Computed values

When a surface Al atom (bonded to 4 O; 1.7 Å below the surface's top heavy atom; one of 7 alike) of hydroxylated α-Al2O3(0001) surface with 5.1 terminal and 5.1 bridging OH groups per nm² is calculated with r2SCAN+rVV10, the min. Al-O bond distance is 1.70 Å and the largest bond length d(Al–O) is 1.85 Å.